{"compound": "LuZr", "space_group": "#164", "system": "(4,4) superlattice", "method": "DFT (PBE)", "volume [A^3/atom]": 26}
{"compound": "NaAuO", "space_group": "#67", "method": "DFT (PBEsol)", "volume [A^3/atom]": 18}
{"compound": "TiGeO4", "space_group": "Pmma", "system": "2 + 2 superlattice", "method": "DFT (PBEsol)", "volume [A^3/atom]": 11}
{"compound": "ordered Sn0.5Ge0.25Si0.25O2", "space_group": "#6", "method": "DFT (PBEsol)", "volume [A^3/atom]": 10}